- La2MgIr4P3 (P-4m2): r2SCAN mean atoms-in-molecules (AIM) charge on La 1.58 e, mean atoms-in-molecules (AIM) charge on Mg 1.59 e, mean atoms-in-molecules (AIM) charge on Ir -0.89 e, mean atoms-in-molecules (AIM) charge on P -0.40 e
- Zn2Mn(PO4)2 (P2_1/c): r2SCAN+U mean atoms-in-molecules (AIM) charge on Zn 1.42 e, mean atoms-in-molecules (AIM) charge on Mn 1.62 e, mean atoms-in-molecules (AIM) charge on P 3.88 e, mean atoms-in-molecules (AIM) charge on O -1.53 e
- Nb2RuGa3 (P6_3/mmc): r2SCAN mean atoms-in-molecules (AIM) charge on Nb 0.83 e, mean atoms-in-molecules (AIM) charge on Ru -1.17 e, mean atoms-in-molecules (AIM) charge on Ga -0.16 e
- omega-phase Nb: r2SCAN mean atoms-in-molecules (AIM) charge on Nb 0.00 e
- LaY2Sb3 (Immm): r2SCAN+rVV10 mean atoms-in-molecules (AIM) charge on La 1.57 e, mean atoms-in-molecules (AIM) charge on Y 1.75 e, mean atoms-in-molecules (AIM) charge on Sb -1.69 e
- Nb3Ir4Ga (P4/mmm): r2SCAN mean atoms-in-molecules (AIM) charge on Nb 1.27 e, mean atoms-in-molecules (AIM) charge on Ir -1.15 e, mean atoms-in-molecules (AIM) charge on Ga 0.80 e
- Ti4GeN2 (Cmcm): r2SCAN mean atoms-in-molecules (AIM) charge on Ti 1.38 e, mean atoms-in-molecules (AIM) charge on Ge -1.71 e, mean atoms-in-molecules (AIM) charge on N -1.90 e
- Sc4NiPt2Ag (R-3m): r2SCAN mean atoms-in-molecules (AIM) charge on Sc 1.61 e, mean atoms-in-molecules (AIM) charge on Ni -1.16 e, mean atoms-in-molecules (AIM) charge on Pt -2.16 e, mean atoms-in-molecules (AIM) charge on Ag -0.97 e
- alpha-Zr2O(PO4)2 (C2/m): r2SCAN mean atoms-in-molecules (AIM) charge on Zr 2.78 e, mean atoms-in-molecules (AIM) charge on P 3.91 e, mean atoms-in-molecules (AIM) charge on O -1.49 e
- Sr2Au6InGa (C2/m): r2SCAN mean atoms-in-molecules (AIM) charge on Sr 1.50 e, mean atoms-in-molecules (AIM) charge on Au -0.67 e, mean atoms-in-molecules (AIM) charge on In 0.50 e, mean atoms-in-molecules (AIM) charge on Ga 0.54 e
- RbEu3F10 (Fm-3m): r2SCAN mean atoms-in-molecules (AIM) charge on Rb 0.92 e, mean atoms-in-molecules (AIM) charge on Eu 2.33 e, mean atoms-in-molecules (AIM) charge on F -0.79 e
- Ba2PdCu (P21/m): r2SCAN mean atoms-in-molecules (AIM) charge on Ba 1.08 e, mean atoms-in-molecules (AIM) charge on Pd -1.34 e, mean atoms-in-molecules (AIM) charge on Cu -0.83 e
- Zr4GaAl (P4/mcc): r2SCAN mean atoms-in-molecules (AIM) charge on Zr 0.73 e, mean atoms-in-molecules (AIM) charge on Ga -1.56 e, mean atoms-in-molecules (AIM) charge on Al -1.37 e
- Ta3Au4 (I4/mmm): r2SCAN mean atoms-in-molecules (AIM) charge on Ta 1.04 e, mean atoms-in-molecules (AIM) charge on Au -0.78 e
- TaNi2Te2Se (P21/m): r2SCAN+rVV10 mean atoms-in-molecules (AIM) charge on Ni -0.07 e, mean atoms-in-molecules (AIM) charge on Ta 1.44 e, mean atoms-in-molecules (AIM) charge on Te -0.36 e, mean atoms-in-molecules (AIM) charge on Se -0.58 e
- Y4PtIn (F-43m): r2SCAN mean atoms-in-molecules (AIM) charge on Y 1.21 e, mean atoms-in-molecules (AIM) charge on Pt -2.94 e, mean atoms-in-molecules (AIM) charge on In -1.76 e
- ScAg2Zn2 (Cm): r2SCAN mean atoms-in-molecules (AIM) charge on Sc 1.53 e, mean atoms-in-molecules (AIM) charge on Ag -0.59 e, mean atoms-in-molecules (AIM) charge on Zn -0.17 e
- MgMn4Si8O22 (P1): r2SCAN+U mean atoms-in-molecules (AIM) charge on Mg 1.78 e, mean atoms-in-molecules (AIM) charge on Mn 1.73 e, mean atoms-in-molecules (AIM) charge on Si 3.34 e, mean atoms-in-molecules (AIM) charge on O -1.61 e
- Y6OsI10 (P-1): r2SCAN+rVV10 mean atoms-in-molecules (AIM) charge on Y 1.72 e, mean atoms-in-molecules (AIM) charge on Os -3.11 e, mean atoms-in-molecules (AIM) charge on I -0.72 e
- Ti2Se3 (C2/m): r2SCAN mean atoms-in-molecules (AIM) charge on Ti 1.60 e, mean atoms-in-molecules (AIM) charge on Se -1.07 e
- parawollastonite-type CdSiO3: r2SCAN mean atoms-in-molecules (AIM) charge on Cd 1.40 e, mean atoms-in-molecules (AIM) charge on Si 3.32 e, mean atoms-in-molecules (AIM) charge on O -1.57 e
- Hf3RhO (Cmcm): r2SCAN mean atoms-in-molecules (AIM) charge on Hf 1.33 e, mean atoms-in-molecules (AIM) charge on Rh -2.46 e, mean atoms-in-molecules (AIM) charge on O -1.53 e
- Cs7TaO6 (Ibam): r2SCAN+rVV10 mean atoms-in-molecules (AIM) charge on Cs 0.78 e, mean atoms-in-molecules (AIM) charge on Ta 2.70 e, mean atoms-in-molecules (AIM) charge on O -1.36 e
- HgGa2SeS3 (P1): r2SCAN mean atoms-in-molecules (AIM) charge on Hg 0.56 e, mean atoms-in-molecules (AIM) charge on Ga 1.26 e, mean atoms-in-molecules (AIM) charge on Se -0.62 e, mean atoms-in-molecules (AIM) charge on S -0.82 e
- Ra3Ca2Si2N6 (C2/c): r2SCAN mean atoms-in-molecules (AIM) charge on Ra 1.42 e, mean atoms-in-molecules (AIM) charge on Ca 1.46 e, mean atoms-in-molecules (AIM) charge on Si 3.07 e, mean atoms-in-molecules (AIM) charge on N -2.22 e
- Sr5Ge2P (I4/mcm): r2SCAN mean atoms-in-molecules (AIM) charge on Sr 1.26 e, mean atoms-in-molecules (AIM) charge on Ge -1.89 e, mean atoms-in-molecules (AIM) charge on P -2.17 e
- Y3SeBr7 (P3m1): r2SCAN+rVV10 mean atoms-in-molecules (AIM) charge on Y 2.05 e, mean atoms-in-molecules (AIM) charge on Se -1.20 e, mean atoms-in-molecules (AIM) charge on Br -0.71 e
- Sc2InSn2 (P4/mbm): r2SCAN mean atoms-in-molecules (AIM) charge on Sc 1.44 e, mean atoms-in-molecules (AIM) charge on In -0.32 e, mean atoms-in-molecules (AIM) charge on Sn -1.28 e
- SrLaSe2 (R-3m): r2SCAN+rVV10 mean atoms-in-molecules (AIM) charge on Sr 1.43 e, mean atoms-in-molecules (AIM) charge on La 1.61 e, mean atoms-in-molecules (AIM) charge on Se -1.52 e
- MgB (Fmmm): r2SCAN mean atoms-in-molecules (AIM) charge on Mg 1.07 e, mean atoms-in-molecules (AIM) charge on B -1.07 e
- RhInSn (I4/mmm): r2SCAN mean atoms-in-molecules (AIM) charge on Rh -0.92 e, mean atoms-in-molecules (AIM) charge on In 0.41 e, mean atoms-in-molecules (AIM) charge on Sn 0.51 e
- BaMg2Ge2 (I4/mmm): r2SCAN mean atoms-in-molecules (AIM) charge on Ba 1.22 e, mean atoms-in-molecules (AIM) charge on Mg 1.48 e, mean atoms-in-molecules (AIM) charge on Ge -2.09 e